{"compound": "Y4BiAs2Se", "space_group": "P2/m", "system": "neutral Se-on-As antisite (site 2 of 2), 32-atom cell, from the pure elements", "method": "PET-OMat-S (machine-learned potential)", "formation energy [eV]": -0.40}
{"compound": "NbVMo8Si6", "space_group": "C2, no. 5", "system": "neutral Nb_Mo center, 32-atom host supercell, chemical potentials taken from the elemental phases", "method": "DFT-HSE06", "remark": "doubtful: it includes the strain energy of another functional's geometry", "formation energy [eV]": -0.68}
{"compound": "KCr3S5", "space_group": "C2/m, no. 12", "system": "neutral V_S center (site 4 of 5), 36-atom host supercell, chemical potentials taken from the elemental phases", "method": "AM05", "remark": "not the ground state; doubtful: it includes the strain energy of another functional's geometry", "formation energy [eV]": 2.84}
{"compound": "LaNi4Si", "space_group": "Cmmm, no. 65", "system": "neutral V_Si center, 36-atom host supercell, chemical potentials taken from the elemental phases", "method": "DFT-PBEsol", "formation energy [eV]": 3.34}
{"compound": "MnCoSe2", "space_group": "P-4m2", "system": "sheet, 1 layer", "method": "rVV10", "remark": "doubtful", "formation energy [eV/atom]": -0.17}
{"compound": "ZrCu2Ga(110) surface", "space_group": "Fm-3m, no. 225", "system": "8.7 Å thick layer", "method": "SevenNet-0 (machine-learned potential)", "surface energy [J/m2]": 1.24}
{"compound": "Ti6C2N(100) surface", "space_group": "P4_2/mnm, no. 136", "system": "9.9 Å thick layer", "method": "DFT (LDA)", "work function [eV]": 2.74}
{"compound": "K2NaCoN6O12", "space_group": "Fm-3, no. 202", "system": "neutral V_K center, supercell size: 44 atoms", "method": "DFT-PBEsol", "net spin moment of the cell [μB]": 1, "largest spin moment on one atom [μB]": 0.028}